Calculated properties

Zn(C2H5)2F* → Zn(C2H5)2* + F* on Mo(110)
functional: harmonic transition-state theory on optB88-vdW//rev-vdW-DF2
remark: the same calculation in rev-vdW-DF2 missed its lab check on barriers; the path may not begin at the reactant's pose; no saddle was found on the path
300 °C reverse rate constant per site at unit coverages, log10(k/s⁻¹): 11.2